Computed values

formula & method & remark & 200 °C forward rate constant, log10(k/s⁻¹) & 300 °C forward rate constant, log10(k/s⁻¹) & 400 °C forward rate constant, log10(k/s⁻¹) & lg(k$_{rev}$/s⁻¹) at 300 °C, site-normalised, unit coverages \\
\hline
the reaction CCC* → C2* + C* on Al-terminated RuAl(100) & harmonic transition-state theory on optB88-vdW//rev-vdW-DF2 & the same calculation in rev-vdW-DF2 missed its lab check on barriers & -1.9 & 0.7 & 2.5 & 1.0 \\